Al2Si2SO5 [Cm]
functional: HISS
volume: 11.6 Å³ per atom